Calculations on Ni1 Y2 Zn1 (P4/mmm, #123) with PBEsol yield a ΔE_f of -0.36 eV per atom.

With PET-OMAD-S (machine-learned potential), we obtain for As4 Mo1 Ta3 (C2, #5) a ΔE_f of -0.51 eV per atom.

Calculations on Mg7Se3Te4 (R3m) with PET-MAD-S 1.6 (machine-learned potential) yield a ΔE_f of -1.23 eV per atom.

Calculations on Ga5N2P2As (R3m) with r2SCAN+SOC yield a ΔE_f of -0.27 eV per atom.